{"formula": "ordered MoSe₁.₅Te₀.₅", "sg": "P3m1", "case": "+1.5% biaxial strain in the (0001) plane, other dimensions held", "xc": "PBE+D3(BJ)", "remark": "without LO-TO splitting", "top zone-centre optical mode [cm-1]": 337}
{"formula": "YInAlN₃", "sg": "C2/m", "xc": "PET-OMat-S+D3(BJ) (machine-learned potential)", "remark": "without LO-TO splitting", "top zone-centre optical mode [cm-1]": 626}